First-principles data

Compound, Symmetry, System, Functional, Remark, Cell volume per atom [Å3/atom]
trigonal Zn3Cd2HgTe6 (zinc cadmium mercury telluride), P3m1, -, PET-MAD-S 1.6 (machine-learned potential), -, 31.8
tetragonal Ti-Ru-Al compound Ti2Ru3Al, P4/mmm, "biaxial ε∥ = +1.2%, (001) plane", HSE06, -, 14.1
rhombohedral Rb3Ag3Sb2 (rubidium silver antimonide), R-3m, -, OFR2, -, 32.6
In2AlGa3P4Sb2, Cm, -, PET-OMat-S (machine-learned potential), -, 25.7
tetragonal Ca-Y compound CaY3, P4/mmm, -, PBEsol, -, 32.8
Mg2PtAg, Cmmm, -, r2SCAN, -, 16.5
trigonal Mg3Cd2HgS6 (magnesium cadmium mercury sulfide), P3m1, -, B3PW91, -, 24.4
monoclinic BaGeP2Se8, C2/m, -, vdW-DF-cx, -, 25.1
ZrPd2Au, I4/mmm, at 5 GPa, OFR2, -, 16.0
stannite CuZn2InS4, I-42m, +2.4% uniaxial strain along [110], PBEsol+D3(BJ), -, 19.7
orthorhombic Sn4Fe2RuIrSr2, C222, -, HSE06, doubtful, 22.7
rhombohedral YLiOSe, R3m, -, PBEsol, -, 16.9